Simulation summary

| formula | space group | theory | magnetic moment [Bohr magnetons per atom] |
|---|---|---|---|
| UPdP | P63/mmc | DFT-PBE | 1.00 |
| Tl2AuInSe4 | I4/mcm | r2SCAN+rVV10 | 0.00 |